DFT results

the gas-phase dissociative electron attachment e⁻ + SiMe2(OMe)2 → SiMe2(OMe)⁻ + OCH3 was studied in ωB97M-V//ωB97X-D3(BJ) (remark: not checked against measurements), where its 0 K thermochemical threshold energy equals 4.19 eV.
Within scalar-relativistic MP2, the zirconium–cesium neutral-atom pair in isolation (lowest electronic state found, classical scattering, repulsive part of the potential, vs. center-of-mass energy) (remark: not checked against measurements; less sure, as one determinant describes the pair poorly) is found to have a momentum transfer cross-section σ_mt at a collision energy of 100 eV of 5.94 Å², a momentum transfer cross-section σ_mt at a collision energy of 300 eV of 3.65 Å², a momentum transfer cross-section σ_mt at a collision energy of 1000 eV of 1.94 Å² and a momentum transfer cross-section σ_mt at a collision energy of 3000 eV of 1.04 Å².
CH₃CHFCH₃ → CH₃CFCH₃ + H (gas phase) (parent molecule: 2-fluoropropane) was studied in CCSD(T)//ωB97X-D3(BJ) (remark: not checked against measurements), where its bond dissociation energy at 0 K equals 4.16 eV.
amorphous gallium zinc oxide (Ga:Zn = 2:1 in atomic ratio) with interstitial oxygen (site relaxing to an O–O peroxide dimer in the 0 charge state, with neighbors Ga at 1.89 Å and Zn at 2.22 Å on one end, Ga at 1.86 Å and Zn at 2.05 Å on the other) was studied in HSE06 (relaxed in HSE06) (remark: a learned potential made the glass; not checked against measurements, and a related check on crystals missed; one site in one model), where its (-1/0) defect level below the bottom of the conduction band equals 1.38 eV, its (-2/-1) defect level below the bottom of the conduction band equals 1.99 eV, its (-2/0) defect level above the top of the valence band equals 1.66 eV, its (-1/0) defect level above the top of the valence band equals 1.97 eV and its (-2/-1) defect level above the top of the valence band equals 1.35 eV.
CO(ads) → C(ads) + O(ads) on Co(0001) was studied in optB88-vdW//rev-vdW-DF2 (remark: not checked against measurements), where its ΔE_r (each adsorbed species calculated separately) equals 0.55 eV.
the N_O defect in a-In-Ga-O (In/Ga = 1/2) (mean across 3 sites, local environment of the replaced O: 1 × In + 2 × Ga) was studied in HSE06 (remark: a learned potential made the glass; not checked against measurements, and a related check on crystals missed), where its (-1/+1) defect level above the top of the valence band equals 1.94 eV.
Within PBEsol ΔSCF on r2SCAN+rVV10 geometries, a C atom (in C4H9O; bonded to 2 H, O and C) of reacted butanal (turned into C4H9O (with H from the slab, on Si)) on hydrogen-passivated Si₀.₅Ge₀.₅(100)-2×1 surface (one H on each dimer atom) (adsorbed at a surface density of 0.82 × 10¹⁴ per cm²) (remark: not checked against measurements; one random arrangement of the alloy; other products may be lower) is found to have a core-level C 1s binding-energy shift (relative to C bonded to H, O and C in gaseous butanal) of -2.91 eV.
Within ωB97M-V//r2SCAN+rVV10, CH₄ on a chlorinated rutile TiO₂(110) slab with 2.6 terminal and 2.6 bridging Cl per square nanometre (undissociated, 0.87 molecules/nm²) (remark: not checked against measurements; depends on the slab's thickness) is found to have an E_ad (negative values indicate attraction to the surface) of -0.35 eV.
Within rev-vdW-DF2, TiH(NH2)F adsorbed on N/Ti-terminated TiN(100) (remark: this method missed its lab check) is found to have a ΔE_form (ref. Ti(s), HF(g), NH₃(g), H₂(g)) of -3.40 eV.
One H2O molecule in hydrogenated amorphous silicon carbide (SiC:H) with 42% H (modelled as Si40C44H60) (at one cell's bottleneck, centred 1.4 Å from the nearest atom of the undisturbed glass, closest contact H to H 1.45 Å) was studied in r2SCAN+rVV10 (remark: the glass is a bond-switching model), where its jump length across the barrier equals 3.4 Å, its max. net displacement of a matrix atom in the diffusion jump equals 1.9 Å, its saddle-point energy of that single hop relative to its higher-energy endpoint (lower-precision settings) equals 0.11 eV and its migration energy E_m for that individual jump from its deeper side, computed with coarser settings equals 0.82 eV.
Within HSE06+rVV10 on r2SCAN+rVV10 geometries, one In atom on free-standing monolayer 1H-MoSe2 with one Se vacancy in the upper face (remark: the same calculation in r2SCAN+rVV10 missed its lab check) is found to have an E_ads at the most favorable site, referenced to the isolated atom, positive for binding of 2.85 eV, an E_TS − E_free atom for penetration through the sheet of 2.23 eV, an energy of the lowest-energy site referenced to the adatom on the pristine sheet of -1.53 eV and an energy relative to an adatom on the pristine sheet at the transition state for passing through of 3.55 eV.
the gas-phase reaction Y(SH)3 → Y(SH)2 + SH was studied in a collision-limit estimate on ωB97M(2)//PBE0-D3(BJ) (remark: not checked against measurements), where its log10(k∞,max/s⁻¹) at 200 °C equals -25.4, its log10(k∞,max/s⁻¹) at 300 °C equals -17.9 and its log10(k∞,max/s⁻¹) at 400 °C equals -12.6.
gaseous WOBr2 (name: dibromooxotungsten) was studied in ωB97M-V//ωB97X-D3(BJ) (remark: not checked against measurements; a ground state's spin is unsure), where its vertical ionization energy equals 8.87 eV, its AIE equals 8.62 eV, its electron affinity (vertical) equals 2.01 eV and its AEA equals 2.07 eV.
Within rev-vdW-DF2 with HSE06 band edges, a La-for-Cd substitution (La_Cd) in cadmoselite (cadmium(II) selenide) (chemical potentials referenced to the elemental phases) (remark: not checked against measurements) is found to have a formation energy (E_F = E_g/2) of -2.70 eV and an energetically most favorable charge state, Fermi level halfway between VBM and CBM of 1 e.
Ta(CH₃NCH₂)(N(CH₃)₂) on Al₃Ta(110) terminated by aluminum was studied in rev-vdW-DF2, where its minimum Ta-Ta bond length between adsorbate and surface equals 2.67 Å, its nearest-neighbour Ta_ads–Al_surf distance equals 2.79 Å, its nearest-neighbour N_ads–Al_surf distance equals 1.96 Å, its length of the Ta–C bond in the adsorbed state equals 2.19 Å, its longest tantalum-nitrogen bond length in the adsorbate equals 2.15 Å and its longest carbon-nitrogen bond length in the adsorbate equals 1.48 Å.
Within r2SCAN+rVV10//rev-vdW-DF2, an adlayer of EtCp on Si-terminated IrSi(011) (axes b < a < c) (1.57 nm² cell) (remark: not checked against measurements) is found to have an adlayer formation energy per adsorbate at 5.1/nm², with gaseous CH₄ and H₂ as reference states of 7.30 eV.
an O vacancy with 2 added H near the a-SiO₂/a-InGaZnO₄ interface (model 2) (1.7 Å from interface 1 on the amorphous SiO₂ side) was studied in r2SCAN (remark: one site in one model; the passivant doesn't stay bonded at the defect; its depth differs with its charge; this method missed its lab check), where its O-H bond length, charge state +4 equals 1.017 Å, its O-H stretch harmonic vibrational frequency in the +4 charge state equals 2715 1/cm and its harmonic ν̃(O–D) for defect charge +4 equals 1977 1/cm.
the gas-phase dissociative ionization e⁻ + PCl2(OiPr) → PCl(OiPr)⁺ + Cl + 2 e⁻ was studied in PBE0-D3(BJ)//ωB97X-D3(BJ) (remark: not checked against measurements), where its 0 K thermochemical threshold energy equals 10.85 eV.
An O atom (bonded to 1 In, 1 Ga and 2 Zn; 3.74 Å from the defect) at interstitial H (charge +1; as a hydroxyl; nearest metals Ga at 2.4 Å, In at 2.7 Å, Ga at 2.8 Å, Zn at 2.9 Å and Ga at 2.9 Å) in amorphous InGaZnO₄ with a low mass density of 5.53 g cm⁻³ was studied in HSE06 on r2SCAN geometries (remark: such values missed their lab check; a learned potential made the glass), where its C_Q (e²qQ/h) of ¹⁷O equals 1.19 MHz.
The (0001) I1 intrinsic stacking fault in carborundum (space group P6₃mc) was studied in r2SCAN, where its excess volume per unit fault area, ΔV/A equals -0.009 Å and its potential energy offset for electrons across the fault, cation-face side minus anion-face side equals -0.127 eV.
Within r2SCAN+rVV10, the band of the Si-Si stretch of SiH3 bonded to Si (mixed with the Ge-Si stretch of SiH2 bonded to Ge and Si; one mode per cell) at the reacting site after the step Si2H6(g) → Si2H5* + H* (at two bonded surface atoms (bare Ge and bare Ge)) on otherwise hydrogen-terminated Ge(110) surface (supercell cross-section 1.4 nm²) (remark: not checked against measurements; this method's intensities are noisy on Si and Ge, and weak ones by twofold or more; the product may have lower forms) is found to have an integrated IR absorption intensity per cell, polarised along the surface normal of 0.8 km/mol.
Within HSE06, interstitial Fe in beta-Si3N4 (space group P63/m) (net spin 3 μB at charge -1 and 2 μB at charge -2, in a metastable form at charge -1) is found to have a (-2/-1) defect level above the top of the valence band of 4.38 eV and a (-2/-1) defect level below the bottom of the conduction band of 1.39 eV.
Within r2SCAN+rVV10, Ta(NtBu)(NEt2)3 adsorbed on fluorinated wurtzite ZnO(10-10), with 11.9 F per nm² (coverage 0.50 per nm², intact) (remark: the surface is metastable, as it has a lower form; a bond of the surface opens) is found to have a shortest interfacial Ta-F bond, adsorbate Ta to substrate F of 2.19 Å, a shortest interfacial N-Zn bond, adsorbate N to substrate Zn of 1.95 Å, a largest Δd(Ta-N) on adsorption of 0.248 Å, a largest Δd(C-N) on adsorption of 0.040 Å and a largest Δd(C-H) on adsorption of 0.011 Å.
Within r2SCAN, an unsupported (100) film with a thickness of 1.07 nm, made of copper (space group Fm-3m) (6-monolayer film, J ∥ [011], 300 K) (remark: not checked against measurements) is found to have a ballistic conductance per unit width at E − E_F = -0.2 eV of 15.5 G₀/nm, a ballistic conductance per unit width at E − E_F = -0.1 eV of 15.6 G₀/nm, a ballistic conductance per unit width at E − E_F = +0.1 eV of 15.9 G₀/nm and a ballistic conductance per unit width at E − E_F = +0.2 eV of 16.2 G₀/nm.
Within HISS, Sb on Si's site in alpha-quartz SiO2 (space group P3221) (net spin 1 μB at charge 0 and 0 μB at charge -1, in a metastable form at charge 0) (remark: this method missed its lab check) is found to have a (-1/0) defect level above the top of the valence band of 4.83 eV and a (-1/0) defect level below the bottom of the conduction band of 4.14 eV.
the CH₃CH₂C(O)CHCHCHCH + O → CH₃CHC(O)CHCHCHCH + OH reaction with all species adsorbed on Rh(111) was studied in optB88-vdW//rev-vdW-DF2 (remark: the same calculation in rev-vdW-DF2 missed its lab check; the barrier may be too low, as DFT didn't follow the whole path), where its E_TS − E_IS, with the reactants adsorbed separately as the initial state equals 0.86 eV.
Within r2SCAN, a Ti-for-Al substitution (Ti_Al) in nickel monoaluminide (space group Pm-3m) (remark: not checked against measurements) is found to have a dissolution energy of Ti with elemental bulk Ti and Al as reference states of 0.43 eV.
Within r2SCAN+rVV10, the reaction Si-Si + HF → Si-F + H-Si of one molecule with one Si-Si bond in amorphous SiOₓ with x = 1.5 (modelled as Si44O66) (at one 2.34 Å bond picked as typical, with the attacked Si bonded to 2 O and 2 Si, and the leaving Si to 4 Si at angles of 96°, 97° and 104° to the bond) (remark: barely checked against measurements; the glass is a bond-switching model; other bonds change too; probably about 0.2 eV too low, to judge by coupled cluster on molecules) is found to have a relative TS energy ΔE_TS (w.r.t. the gas-phase reactant and guest-free glass) of 1.22 eV and a barrier height from the molecule's lowest-energy configuration adjacent to the bond of 1.35 eV.
Within LDA, zincblende AlN with 16.7% Sb cation substitution (σ = 0, single SQS configuration, Al₄₀Sb₈N₄₈) (remark: not checked against measurements) is found to have an a-axis length of 4.466 Å.
Within r2SCAN+rVV10, (benzene)(1,3-cyclohexadiene)ruthenium adsorbed on hydroxylated monoclinic ZrO2(-111), with 4.5 bridging OH per nm² (undissociated, 0.75 molecules/nm²) is found to have a shortest interfacial H-Zr bond, adsorbate H to substrate Zr of 2.44 Å and a largest Δd(Ru-C) on adsorption of 0.044 Å.
Within PBEsol + defect scattering theory, Ag on Co's site in CoSi (space group P213) (remark: not checked against measurements; only the initial slope, as a whole at.% may add far less; may not be converged with the cell's size) is found to have a specific residual resistivity (dilute limit) of 236 μΩ cm per at.%.
Within r2SCAN, a Mn-for-Al substitution (Mn_Al) in aluminium nitride (most stable configuration of each charge state) (remark: not checked against measurements) is found to have a minimum eigenvalue of the elastic dipole tensor P(q = +1), electron chemical potential at the VBM (positive for a defect that expands the host) of -3.6 eV, a P_2 (principal elastic dipole components ordered P_1 ≤ P_2 ≤ P_3, positive = expansive), q = +1, E_F = E_VBM of 2.3 eV and an elastic dipole tensor, max. principal value (q = +1, E_F at VBM, > 0 for expansion) of 4.1 eV.